Calculated properties

According to r2SCAN meta-GGA, the (100) surface of Ti4IrAg (P4/mmm) (ending in half a plane of Ti2Ag over Ti2Ir) has a surface energy of 2.29 J/m².

According to r2SCAN meta-GGA, a neutral phosphorus vacancy defect in ZnTa₂P₆O₂₁ (P2₁/c) (site 4e at 0.18 0.6 0.34, P-rich) has a defect formation energy of 11.56 eV.

At the DD-RSH-CAM level, a selenium vacancy defect in Ga₂GeSe (I4̄2d) (remark: further charges may be stable) shows a transition level above valence band (+2/0) of 0.48 eV, a transition level below conduction band (+2/0) of 0.85 eV, a transition level above valence band (0/-2) of 1.05 eV and a transition level below conduction band (0/-2) of 0.29 eV.

At the r2SCAN meta-GGA level, an isolated Al solute atom in SnNiLa (Pnma) (remark: it replaces Sn) shows a heat of solution at saturation of 1.11 eV and a change of volume of -6.1 Å³ per solute atom.